1. LaPd2Al2 [#129], (103) facet, PdAl termination above PdAl and 2 La: DFT (r2SCAN) work function Φ 3.76 eV
2. LaScGa2Al2 [#164], (10-11) facet, Sc termination above Ga: DFT (r2SCAN) work function Φ 3.15 eV
3. Pr2BiO2 [#139], (001) facet, Pr termination above 2 O: DFT (r2SCAN) work function Φ 3.67 eV
4. BaNbRhAs2 [#119], (101) facet, Nb termination above As: DFT (r2SCAN) work function Φ 3.74 eV